DFT results

Crystal  Theory  Remark  Result
gas-phase reaction SbH2(nPr) → SbH + C3H8  CCSD(T)//PBE0-D3(BJ)  not checked against measurements  enthalpy of reaction at 298 K 64.2 kJ mol⁻¹
gas-phase ligand exchange Ni(CH2CHCH2)Cp + AlCl3 → Ni(CH2CHCH2)Cl + AlCpCl2  PBE0-D3(BJ)//ωB97X-D3(BJ)  not checked against measurements  ΔH_rxn at 298 K 89.0 kJ mol⁻¹